## Fe (space group Fm-3m, cubic), spins parallel
DFT-HSE06 results
magnetic moment: 2.78 μB per atom
observed: Fe (α, bcc): saturation moment per atom 2.2 μB (low temperature)

## Hf5CrN6 (space group C2/m)
HSEsol results
remark: not the ground state
magnetic moment: 0.22 μB per atom

## 1T-VTe2, +3% biaxial strain in the (0001) plane, other dimensions held
MS0 results
magnetic moment: 0.46 μB per atom

## CoAl2SO8 (space group Cmmm, orthorhombic), -0.8% biaxial strain in the (001) plane
r2SCAN-L results
magnetic moment: 0.08 μB per atom